Computed values

formula; space group; case; method; remark; result
C10H6Al2F4N4; C2/m; on the lattice of C10H6Ga2F4N4; HSE06+D3; -; calculated band gap 5.02 eV
intermetallic TaAu2; Immm, no. 71; -; DFT-PBEsol; without LO-TO splitting; highest zone-center phonon 159 cm⁻¹
CoPtAs; F-43m; on the lattice of CoNiAs; MS-B86bl; -; magnetic moment 0.11 μB per atom
Y6ScGaN8 (yttrium scandium gallium nitride); P2/m, no. 10; -; PET-OMAD-S (machine-learned potential); -; volume 13.3 Å³ per atom